First-principles data

PBEsol run on LiHfPtAl (F-43m), on the lattice of LiHfPtIn finished: theoretical direct band gap = 1.778 eV
DD-r2SCANH run on CsI2 (C2/m), biaxial ε_∥ = +2%, (100) plane finished: theoretical direct band gap = 3.354 eV
RS-DDH+SOC run on PbIn4P4Se (R3m) finished: theoretical direct band gap = 1.022 eV
vdW-DF3-opt2 run on SbPO4 (Cmcm) finished: theoretical direct band gap = 3.892 eV
HSE06 run on Ba2PbSnSe3S (Pm) finished: theoretical direct band gap = 1.816 eV
revPBE0+SOC run on FrKBr2 (R-3m) finished: theoretical direct band gap = 5.837 eV
r2SCAN+SOC run on LaTlSe2 (R-3m) finished: theoretical direct band gap = 2.381 eV
AM05 run on zincblende MgSe finished: theoretical direct band gap = 2.635 eV; vs lab value: band gap = 4.0 eV (zincblende)
r2SCAN+D3(BJ) run on Al2B3N5 (R3m) finished: theoretical direct band gap = 4.415 eV
HSE06 run on Rb2HOBr (P2_1/m), [001] axis strained by +1%, remaining dimensions unchanged finished: theoretical direct band gap = 4.969 eV
PBEsol run on Sc3Al2AgSe8 (R3m) finished: theoretical direct band gap = 0.205 eV
SCAN+rVV10 run on ZrSi2C3 (Imm2) finished: theoretical direct band gap = 0.538 eV
HSEsol run on ZrSn2S2Se4 (P3m1), -1.2% [0001] uniaxial strain finished: theoretical direct band gap = 1.568 eV
r2SCAN0 run on NaAu3ZrSe4 (P-43m) finished: theoretical direct band gap = 2.013 eV
GW (G0W0@HSE06) run on C2Cl4S2 (P2_1/c), at a pressure of 1.5 GPa finished: theoretical direct band gap = 5.578 eV
PBE0 run on LaY3Pd4O10 (Pm), biaxial ε_∥ = -1.2%, (001) plane finished: theoretical direct band gap = 3.878 eV